Task: estimate the r2SCAN+rVV10 result for SnGe3SeTe3 (Pm).
Answer: min. optical phonon freq. at Γ (imag. as negative) 24.72 1/cm

Q: What does DFT (PBEsol) give for TaMoN (P4/nmm)?
A: The min. optical phonon freq. at Γ (imag. as negative) is 111.9 1/cm.

Task: estimate the r2SCAN meta-GGA result for ZnSiAs2 (R3m) (at 6 GPa).
Answer: min. optical phonon freq. at Γ (imag. as negative) 60.65 1/cm

Task: estimate the HSE06 hybrid DFT result for Fe2AlSi (P4/mmm) (-3.6% biaxial strain in the (100) plane).
Answer: min. optical phonon freq. at Γ (imag. as negative) 222.1 1/cm

Q: What does HSE06 hybrid DFT give for Ta5Ge (Cmmm) (using the Ta5Sn cell parameters)?
A: The min. optical phonon freq. at Γ (imag. as negative) is 38.06 1/cm.

Q: What does DFT (PBEsol) give for LaAuS2 (C2/m)?
A: The min. optical phonon freq. at Γ (imag. as negative) is 50.66 1/cm, the average high-frequency dielectric constant is 6.926 and the directionally averaged long-wavelength refractive index is 2.632.

Q: What does DFT (PBEsol) give for Mg3Cd3Se2Te4 (P3m1) ((0001)-plane biaxial strain: +0.5%)?
A: The min. optical phonon freq. at Γ (imag. as negative) is 20.31 1/cm.

Q: What does SevenNet-0 (machine-learned potential) give for Ca3Sn2PbS6 (C2/m)?
A: The min. optical phonon freq. at Γ (imag. as negative) is -76.34 1/cm.